Calculated properties

Compound  Case  Functional  Remark  Result
(111) face of TiN with a full O adlayer, one-third H-capped, occupying the positions of the missing next N layer  surface Ti atom (bonded to 2 O and 3 N, and to O of the adsorbate; 1.1 Å below the adsorbate-free surface's top heavy atom; one of 2 alike) beside adsorbed atomic O, adsorbed at a surface density of 1.08 × 10¹⁴ per cm²  r2SCAN+rVV10  an idealized termination; a bond of the surface opens  shortest Ti–O bond length 1.98 angstrom; largest bonded Ti–O distance 2.02 angstrom; shortest Ti–N bond length 2.07 angstrom; largest bonded Ti–N distance 2.11 angstrom; Ti–O(ads) bond length 2.04 angstrom
bare tetragonal SrTiO3(001), SrO-ended  surface Ti atom (bonded to 6 O; 1.9 Å below the surface's top heavy atom; one of 8 alike)  r2SCAN+rVV10  the real surface's full reconstruction is left out  shortest Ti–O bond length 1.92 angstrom; largest bonded Ti–O distance 2.00 angstrom